tetragonal SrTiO3 (I4/mcm), Al on Ti's site next to a vacancy of O, charge +2, spin 1/2, on the O site with 4 Sr and 2 Ti at a mean 2.49 Å, about C1 symmetry, nucleus: Sr with 11 O at 2.63 to 2.88 Å, 2.78 Å from the atom with the most spin, mean of 2 alike by PBEsol on HSE06 geometries (remark: some of the distortion may be the host's own) -> ⁸⁷Sr quadrupolar coupling constant CQ 14.4 MHz, net spin within the atom's Voronoi cell 0.001 electrons